SG4 run on wurtzite BeO (space group P63mc), +2% uniaxial strain along [1-100], other dimensions held finished: energy relative to the unstrained cell = 3.422 meV/atom, uniaxial stress, positive in tension = 8.370 GPa
DFT (r2SCAN) run on Ca2MgPAs (space group Cmc2_1), +2.4% biaxial strain in the (010) plane finished: energy relative to the unstrained cell = 8.723 meV/atom, mean in-plane stress, positive in tension = 2.304 GPa
PET-MAD-S 1.6+D3(BJ) (machine-learned potential) run on HfTiS4 (space group P-3m1), +3.6% biaxial strain in the (0001) plane finished: energy relative to the unstrained cell = 26.56 meV/atom, mean in-plane stress, positive in tension = 5.364 GPa
DFT (PBEsol) run on ordered In0.5Al0.5As0.5Sb0.5 (space group Pmm2), +2.4% uniaxial strain along [010], other dimensions held finished: energy relative to the unstrained cell = 4.709 meV/atom, uniaxial stress, positive in tension = 2.082 GPa
DFT (r2SCAN) run on ordered GaSe0.75S1.25 (space group P1), -2.4% biaxial strain in the (001) plane finished: energy relative to the unstrained cell = 4.818 meV/atom, mean in-plane stress, positive in tension = -1.337 GPa
DFT (PBEsol) run on AuAsO2 (space group P2_1/m), -1.6% biaxial strain in the (001) plane finished: energy relative to the unstrained cell = 1.570 meV/atom, mean in-plane stress, positive in tension = -1.128 GPa
DFT (PBEsol) run on orthorhombic CsPbBr3 (space group Pnma), -0.8% uniaxial strain along [001] finished: energy relative to the unstrained cell = 0.130 meV/atom, uniaxial stress, positive in tension = -0.144 GPa
vdW-DF3-opt1 run on rocksaline MgMoN2, +4.5% biaxial strain in the (10-10) plane, other dimensions held finished: energy relative to the unstrained cell = 67.30 meV/atom, mean in-plane stress, positive in tension = 22.64 GPa
rVV10 run on InSbSSe2 (space group P3m1), +1.5% shear strain between [11-20] and [1-100] finished: energy relative to the unstrained cell = 0.282 meV/atom, shear stress = 0.218 GPa
SevenNet-0 (machine-learned potential) run on Mn2Ge (space group P6_3/mmc), +0.5% biaxial strain in the (0001) plane finished: energy relative to the unstrained cell = 0.486 meV/atom, mean in-plane stress, positive in tension = 1.194 GPa
DFT (LDA) run on Cu3AgCl4 (space group I-42m), +1.6% biaxial strain in the (001) plane finished: energy relative to the unstrained cell = 0.742 meV/atom, mean in-plane stress, positive in tension = 0.387 GPa
MACE-MPA-0 (machine-learned potential) run on ordered Si0.25Ge0.75O2 (space group P-4), +2.4% biaxial strain in the (001) plane, other dimensions held finished: energy relative to the unstrained cell = 3.197 meV/atom, mean in-plane stress, positive in tension = 1.265 GPa
r²SCAN+SOC run on Sb3Se2 (space group R-3m), -3.6% biaxial strain in the (0001) plane (remark: doubtful) finished: energy relative to the unstrained cell = 15.60 meV/atom
MS0 run on ordered ZnS0.25Se0.5Te0.25 (space group Pmm2), +1.2% shear strain between [100] and [010] finished: energy relative to the unstrained cell = 0.407 meV/atom, shear stress = 0.453 GPa
DFT (PBEsol) run on YPtSb (space group F-43m), -2.25% uniaxial strain along [111] finished: energy relative to the unstrained cell = 5.703 meV/atom, uniaxial stress, positive in tension = -3.335 GPa
WC run on InAl2NP2 (space group I-4m2), -4.5% uniaxial strain along [001], other dimensions held finished: energy relative to the unstrained cell = 12.80 meV/atom, uniaxial stress, positive in tension = -5.073 GPa
rev-vdW-DF2 run on rhombohedral BN, -0.75% biaxial strain in the (0001) plane finished: energy relative to the unstrained cell = 3.526 meV/atom, mean in-plane stress, positive in tension = -8.416 GPa
CHGNet 0.3.0 (machine-learned potential) run on ordered PbSe0.5Te0.5 (space group R-3m), +3% biaxial strain in the (0001) plane, other dimensions held finished: energy relative to the unstrained cell = 12.72 meV/atom, mean in-plane stress, positive in tension = 1.949 GPa
DFT (r2SCAN) run on Ag3AsO4 (space group P-43n), +3% biaxial strain in the (001) plane finished: energy relative to the unstrained cell = 6.638 meV/atom, mean in-plane stress, positive in tension = 2.313 GPa
HISS run on In4NPAs2 (space group R3m), -2% uniaxial strain along [1-100] finished: energy relative to the unstrained cell = 2.502 meV/atom, uniaxial stress, positive in tension = -1.761 GPa
rVV10 run on SnCl2 (space group C2/m), -1.2% biaxial strain in the (100) plane finished: energy relative to the unstrained cell = 0.611 meV/atom, mean in-plane stress, positive in tension = -0.297 GPa
PET-MAD-S 1.6 (machine-learned potential) run on B20 NiSi (space group P2_13), +2.4% uniaxial strain along [001] finished: energy relative to the unstrained cell = -0.247 meV/atom, uniaxial stress, positive in tension = -0.506 GPa
PET-OMAD-S (machine-learned potential) run on LuScIn4S8 (space group C2/m), -3% biaxial strain in the (010) plane finished: energy relative to the unstrained cell = 8.603 meV/atom, mean in-plane stress, positive in tension = -1.731 GPa
MS0 run on IrPS (space group P2_13), +3.6% uniaxial strain along [001], other dimensions held finished: energy relative to the unstrained cell = 26.45 meV/atom, uniaxial stress, positive in tension = 15.26 GPa
r²SCAN+D3(BJ) run on Sn2PtS4Se2 (space group C2/m), +1% biaxial strain in the (100) plane finished: energy relative to the unstrained cell = 0.938 meV/atom, mean in-plane stress, positive in tension = 0.648 GPa
PET-OMat-S (machine-learned potential) run on Nb3B4 (space group Immm), +3% shear strain between [010] and [001] finished: energy relative to the unstrained cell = 6.537 meV/atom, shear stress = 6.565 GPa
PET-OMat-S (machine-learned potential) run on HgP2 (space group Pna21), +0.75% uniaxial strain along [001] finished: energy relative to the unstrained cell = 0.236 meV/atom, uniaxial stress, positive in tension = 0.425 GPa
DFT (r2SCAN) run on GaBP2 (space group P3m1), +1.5% biaxial strain in the (0001) plane finished: energy relative to the unstrained cell = 5.705 meV/atom, mean in-plane stress, positive in tension = 3.752 GPa
DFT (PBEsol) run on Ga4PAsSb2 (space group Pmm2), +0.75% uniaxial strain along [010] finished: energy relative to the unstrained cell = 0.385 meV/atom, uniaxial stress, positive in tension = 0.699 GPa
PET-MAD-S 1.6 (machine-learned potential) run on Pt2Ni2CuRu3 (space group Fmmm), +2% biaxial strain in the (001) plane, other dimensions held finished: energy relative to the unstrained cell = 16.01 meV/atom, mean in-plane stress, positive in tension = 9.355 GPa
PET-MAD-S 1.6 (machine-learned potential) run on K4HClBr2 (space group P2/m), +1.5% biaxial strain in the (001) plane finished: energy relative to the unstrained cell = 1.122 meV/atom, mean in-plane stress, positive in tension = 0.369 GPa
PET-MAD-S 1.6 (machine-learned potential) run on Ta3In (space group P4/mmm), +2.4% biaxial strain in the (100) plane finished: energy relative to the unstrained cell = 11.37 meV/atom, mean in-plane stress, positive in tension = 3.853 GPa